[r²SCAN+rVV10] triclinic Ag2 Cl8 Ru1 Sr1 (P-1): distance to the next valence band of its spin = 0.00 eV
[r2SCAN] Na5Co2S4Br (I4mm): distance to the next valence band of its spin = 0.00 eV
[r2SCAN] rhombohedral Al1 Cr3 Mn2 S8 (R-3m): distance to the next valence band of its spin = 0.00 eV
[r2SCAN] triclinic ZnCm2(SO4)2(TeO3)2 (P-1): distance to the next valence band of its spin = 0.00 eV
[r²SCAN+U] tetragonal Li2 Mn1 O4 Sn1 (I-4m2): distance to the next valence band of its spin = 0.56 eV
[r²SCAN+U] NaTaVO5 (C2/c): distance to the next valence band of its spin = 2.34 eV
[r2SCAN] monoclinic La3 N6 Np1 Sr2 (C2/m): distance to the next valence band of its spin = 0.16 eV
[r2SCAN] Ce3AgGeS7 (P63): distance to the next valence band of its spin = 0.00 eV, distance to the valence top of the other spin = 1.08 eV
[r2SCAN] AgCuMgF6 (P-31c): distance to the next valence band of its spin = 0.03 eV
[r²SCAN+U] V2Si2O7 (P-1): distance to the next valence band of its spin = 0.17 eV
[r²SCAN+rVV10] monoclinic N1 Ra1 (C2/m): distance to the next valence band of its spin = 0.04 eV
[r²SCAN+U] trigonal Ca1 F6 Sr1 V1 (P-31c): distance to the next valence band of its spin = 0.00 eV
[r²SCAN+rVV10] tetragonal K4 Np1 S5 (I4/m): distance to the next valence band of its spin = 0.09 eV
[r2SCAN] monoclinic Ag1 F6 Na1 Rb1 (C2): distance to the next valence band of its spin = 1.16 eV, distance to the valence top of the other spin = 1.01 eV
[r2SCAN] orthorhombic CuFe2S3: distance to the next valence band of its spin = 0.00 eV
[r2SCAN] rhombohedral Li3CmSe3 (R-3): distance to the next valence band of its spin = 0.01 eV
[r2SCAN] double perovskite Sr2HoRuO6: distance to the next valence band of its spin = 0.15 eV
[r2SCAN] monoclinic Cu1 F5 Li2 (C2/c): distance to the next valence band of its spin = 0.00 eV
[r²SCAN+U] FeTi2O5 (C2/c): distance to the next valence band of its spin = 0.00 eV
[r²SCAN+U] trigonal Hg1 Ni1 O6 Os1 (P312): distance to the next valence band of its spin = 0.35 eV
[r²SCAN+U] orthorhombic Li2 O3 U1 (Cmmm): distance to the next valence band of its spin = 0.19 eV
[r²SCAN+U] trigonal Cs1 Fe1 Mo2 O8 (P-3): distance to the next valence band of its spin = 0.01 eV
[r²SCAN+U] CrTiNbO6 (P42nm): distance to the next valence band of its spin = 0.00 eV
[r²SCAN+U] tetragonal Cs2 F5 Ni1 O1 Tl1 (I4mm): distance to the next valence band of its spin = 0.00 eV
[r²SCAN+U] monoclinic Cs1 Mo1 O7 P2 (P2_1/c): distance to the next valence band of its spin = 0.00 eV
[r2SCAN] triclinic Cu6 F11 O1 (P1): distance to the next valence band of its spin = 0.02 eV
[r2SCAN] monoclinic Cu1 Hg1 O4 P1 (C2/m): distance to the next valence band of its spin = 0.07 eV
[r2SCAN] cubic Ba2 Li1 O6 Pu1 (Fm-3m): distance to the next valence band of its spin = 0.00 eV
[r²SCAN+U] monoclinic F6 Ni1 Zn2 (C2/m): distance to the next valence band of its spin = 0.01 eV
[r²SCAN+U+rVV10] K3Fe2Cl9 (P-3m1): distance to the next valence band of its spin = 0.00 eV
[r²SCAN+rVV10] triclinic Cl8 Li2 Rb1 Ru1 (P-1): distance to the next valence band of its spin = 0.30 eV
[r²SCAN+U] cubic Ba2 Cr1 Nb1 O6 (Fm-3m): distance to the next valence band of its spin = 0.26 eV